Computed values

Within r2SCAN, SrMgRu2Ge2 [P4mm] is found to have a reflectance at 450 nm of 39 %, a reflectance at 550 nm of 44 %, a reflectance at 633 nm of 41 % and a reflectance at 650 nm of 42 %.
CaLa4Te5 [I4/mmm] was studied in r2SCAN+rVV10, where its reflectance at 450 nm equals 15 %, its reflectance at 550 nm equals 14 %, its reflectance at 633 nm equals 20 % and its reflectance at 650 nm equals 20 %.
Within r2SCAN, Sm-type elemental gadolinium is found to have a reflectance at 450 nm of 49 %, a reflectance at 550 nm of 49 %, a reflectance at 633 nm of 48 % and a reflectance at 650 nm of 50 %.
EuPtGe [P2_13] was studied in r2SCAN, where its reflectance at 450 nm equals 48 %, its reflectance at 550 nm equals 47 %, its reflectance at 633 nm equals 51 % and its reflectance at 650 nm equals 50 %.
Within r2SCAN, SrLaIn6 [Pmm2] is found to have a reflectance at 450 nm of 63 %, a reflectance at 550 nm of 63 %, a reflectance at 633 nm of 63 % and a reflectance at 650 nm of 63 %.
Within r2SCAN, Sc3TiAs4 [Cmmm] is found to have a reflectance at 450 nm of 42 %, a reflectance at 550 nm of 43 %, a reflectance at 633 nm of 41 % and a reflectance at 650 nm of 41 %.
Within r2SCAN, Ba4Pt3Cu [Pmm2] is found to have a reflectance at 450 nm of 41 %, a reflectance at 550 nm of 42 %, a reflectance at 633 nm of 39 % and a reflectance at 650 nm of 38 %.
SrPd4SbP2 [P4/mmm] was studied in r2SCAN, where its reflectance at 450 nm equals 33 %, its reflectance at 550 nm equals 37 %, its reflectance at 633 nm equals 51 % and its reflectance at 650 nm equals 53 %.
RuRhIn2 [Fm-3m] was studied in r2SCAN, where its reflectance at 450 nm equals 43 %, its reflectance at 550 nm equals 49 %, its reflectance at 633 nm equals 52 % and its reflectance at 650 nm equals 49 %.
Within r2SCAN, Sc3WB7 [Cmcm] is found to have a reflectance at 450 nm of 43 %, a reflectance at 550 nm of 43 %, a reflectance at 633 nm of 45 % and a reflectance at 650 nm of 45 %.
Within r2SCAN, Y2PdAgGa4 [Amm2] is found to have a reflectance at 450 nm of 50 %, a reflectance at 550 nm of 54 %, a reflectance at 633 nm of 54 % and a reflectance at 650 nm of 55 %.
Within r2SCAN, Pd8Cu2Sb [C2/m] is found to have a reflectance at 450 nm of 57 %, a reflectance at 550 nm of 61 %, a reflectance at 633 nm of 63 % and a reflectance at 650 nm of 64 %.
Within r2SCAN, Zr3AsP2 [P6_3/mmc] is found to have a reflectance at 450 nm of 36 %, a reflectance at 550 nm of 47 %, a reflectance at 633 nm of 56 % and a reflectance at 650 nm of 58 %.
Within r2SCAN+rVV10, Pt2SnTe3 [P-3m1] is found to have a reflectance at 450 nm of 57 %, a reflectance at 550 nm of 59 %, a reflectance at 633 nm of 58 % and a reflectance at 650 nm of 58 %.
CaMgSi2 [Pnma] was studied in r2SCAN, where its reflectance at 450 nm equals 44 %, its reflectance at 550 nm equals 40 %, its reflectance at 633 nm equals 40 % and its reflectance at 650 nm equals 40 %.
RuPd4Al5 [P4/mmm] was studied in r2SCAN, where its reflectance at 450 nm equals 30 %, its reflectance at 550 nm equals 53 %, its reflectance at 633 nm equals 66 % and its reflectance at 650 nm equals 67 %.
YCu2Al [R-3m] was studied in r2SCAN, where its reflectance at 450 nm equals 45 %, its reflectance at 550 nm equals 57 %, its reflectance at 633 nm equals 59 % and its reflectance at 650 nm equals 60 %.
Within r2SCAN, BaMg9Zn2 [I4_1/amd] is found to have a reflectance at 450 nm of 80 %, a reflectance at 550 nm of 77 %, a reflectance at 633 nm of 76 % and a reflectance at 650 nm of 76 %.
Au5Si [Cm] was studied in r2SCAN, where its reflectance at 450 nm equals 58 %, its reflectance at 550 nm equals 67 %, its reflectance at 633 nm equals 67 % and its reflectance at 650 nm equals 67 %.
SrCu2Zn4 [I4/mmm] was studied in r2SCAN, where its reflectance at 450 nm equals 53 %, its reflectance at 550 nm equals 53 %, its reflectance at 633 nm equals 56 % and its reflectance at 650 nm equals 57 %.
Within r2SCAN+rVV10, Na6TlSb4 [C2/c] is found to have a reflectance at 450 nm of 41 %, a reflectance at 550 nm of 41 %, a reflectance at 633 nm of 41 % and a reflectance at 650 nm of 42 %.
Ag7Zn3Ga2 [Fmmm] was studied in r2SCAN, where its reflectance at 450 nm equals 80 %, its reflectance at 550 nm equals 80 %, its reflectance at 633 nm equals 79 % and its reflectance at 650 nm equals 80 %.
CaCu6Al6 [Immm] was studied in r2SCAN, where its reflectance at 450 nm equals 58 %, its reflectance at 550 nm equals 58 %, its reflectance at 633 nm equals 59 % and its reflectance at 650 nm equals 60 %.
LaYZnIn [F-43m] was studied in r2SCAN, where its reflectance at 450 nm equals 58 %, its reflectance at 550 nm equals 55 %, its reflectance at 633 nm equals 56 % and its reflectance at 650 nm equals 56 %.